DFT results

We ran r2SCAN molecular dynamics on the recoil ejection of OH from the surface of chlorinated α-Al2O3(0001), with 5.1 terminal Cl and 5.1 bridging OH per nm² (individual trajectory after a 10.66 eV surface-normal kick toward the vacuum on OH as a whole, linked to the slab by 3 O–Al bonds, its O located 2.63 Å below the uppermost atom, 1.37 nm² cell at 0 K) and found that its mag. moment on the OH (atomic spheres, 4.97 fs) is 0.00 μB, its mag. moment on the OH (atomic spheres, 10.11 fs) is 0.00 μB, its mag. moment on the OH (atomic spheres, 16.09 fs) is 0.00 μB, its mag. moment on the OH (atomic spheres, 24.46 fs) is 0.35 μB, its mag. moment on the OH (atomic spheres, 36.46 fs) is 0.71 μB and its mag. moment on the OH (atomic spheres, 49.96 fs) is 0.76 μB.